At the r²SCAN+rVV10 level, a (010) slab of Rb₂SrBr₄ (rubidium strontium bromide) (space group Pbam) shows a surface formation energy of 0.28 J m-2. At the r2SCAN meta-GGA level, a (001) slab of Ba₂₄Sr₁₁ScO₃₆ (barium strontium scandium oxide) (space group Pmm2) shows a surface formation energy of 0.43 J m-2. At the r2SCAN meta-GGA level, AgCuGeSe₃ (110) (space group Cc) shows a surface formation energy of 0.31 J m-2. According to r²SCAN+rVV10, a (102) slab of CdZn₃Se₄ (cadmium zinc selenide) (space group I4̄2m) has a surface formation energy of 0.52 J m-2.